AlIn₆Sb₇ [I4̄m2], point defect V_Sb× (site 4 of 4), 28-atom cell, from the pure elements by N12 (remark: doubtful: it includes the strain energy of another functional's geometry) → E_f 2.03 eV
Cd₄S₃Se₂Zn [Cm], point defect Hᵢ×, 30-atom cell, from the pure elements by MACE-MPA-0 (machine-learned potential) → E_f 1.01 eV
WCo2Ga [P4/mmm], neutral Ga-on-W antisite, 32-atom cell, from the pure elements by MACE-MPA-0 (machine-learned potential) → E_f 0.05 eV
Ba₃HfO₉Sc₂ [P3̄m1], point defect V_Ba× (site 1 of 2), 30-atom cell, from the pure elements by GAM → E_f 8.23 eV
Pt5Sn [Cmmm], neutral Sn vacancy, 36-atom cell, Sn-rich by TM (remark: doubtful: it includes the strain energy of another functional's geometry) → E_f 3.21 eV
Rh₂Ti₂Y [I4/mmm], point defect V_Y×, 25-atom cell, from the pure elements by PET-OMat-S (machine-learned potential) → E_f 3.17 eV
Pd3AgSe6 [R3], neutral Se-on-Pd antisite (site 2 of 3), 40-atom cell, from the pure elements by DFT-LDA (remark: doubtful: it includes the strain energy of another functional's geometry) → E_f 1.34 eV
Ge₄PdRh₃Sr₂ [P4̄m2], point defect Rh_Ge× (site 3 of 3), 30-atom cell, from the pure elements by r²SCAN → E_f 1.84 eV
NO₃Zr₈ [C2/m], point defect Cᵢ×, 36-atom cell, from the pure elements by rMS-RPBEl (remark: doubtful: it includes the strain energy of another functional's geometry) → E_f -1.18 eV
AlPd₃ [P4/mbm], point defect Hᵢ×, 32-atom cell, Al-rich by r²SCAN (remark: doubtful) → E_f -0.19 eV
Pb₃Se₂SnTe₂ [R3m], point defect Sn_Se× (next to 6 Pb), 32-atom cell, from the pure elements by GGA-PBEsol (remark: doubtful) → E_f 2.24 eV
Al₃CeNi₂ [P6/mmm], point defect V_Ce×, 36-atom cell, from the pure elements by GGA-PBEsol → E_f 4.80 eV
BaK₂S₄Th [P2/m], point defect V_Ba×, 32-atom cell, from the pure elements by PET-OMat-S+D3(BJ) (machine-learned potential) → E_f 7.31 eV
PdRhV₆ [Pm3̄], point defect Cᵢ×, 32-atom cell, from the pure elements by r2SCAN+SOC (remark: doubtful: it includes the strain energy of another functional's geometry) → E_f 1.13 eV
Cr₂MoN₄Nb [P3m1], point defect Nᵢ×, 32-atom cell, from the pure elements by r²SCAN (remark: doubtful: the cells may be in different spin or electronic states, so their differences needn't come from the stated change) → E_f 1.38 eV
MgSc₂Sn [P4/mmm], point defect Mg_Sc×, 32-atom cell, from the pure elements by SevenNet-0 (machine-learned potential) → E_f 0.49 eV
Ca4Pt3 [R-3m], neutral Pt vacancy (site 2 of 2), 28-atom cell, Pt-rich by HSE (remark: doubtful: it includes the strain energy of another functional's geometry) → E_f 2.15 eV
CaN₄Sc₂Si [Cmcm], point defect V_Sc×, 48-atom cell, from the pure elements by GGA-PBEsol (remark: doubtful) → E_f 9.93 eV
Al₂GaInN₄ [I4̄], point defect In_Ga×, 32-atom cell, from the pure elements by WC (remark: doubtful: it includes the strain energy of another functional's geometry) → E_f 1.50 eV
O₆ScSr₂Ti [C2/m], point defect Oᵢ×, 30-atom cell, from the pure elements by GGA-PBEsol (remark: doubtful) → E_f 0.28 eV
Au₉CuIn₂ [P4/mmm], point defect Auᵢ×, 24-atom cell, from the pure elements by PET-MAD-S 1.6 (machine-learned potential) → E_f 2.10 eV
Cd5Zn3Se6Te2 [R3m], neutral Se vacancy (site 6 of 6), 48-atom cell, from the pure elements by GGA-PBEsol → E_f 2.88 eV
La2Ni4AgP3 [P-4m2], neutral Ni interstitial, 30-atom cell, from the pure elements by PET-OMat-S (machine-learned potential) → E_f 0.95 eV
GaLaMgPd₂ [I4̄m2], point defect V_Ga×, 25-atom cell, from the pure elements by SCAN+rVV10 (remark: doubtful: it includes the strain energy of another functional's geometry) → E_f 1.83 eV